formula & symmetry & case & theory & defect formation energy [eV] \\
\hline
Pt6LaGe3Si & P-6m2, #187 & neutral germanium vacancy, 33-atom supercell, referenced to the pure elements & r²SCAN & 1.1 \\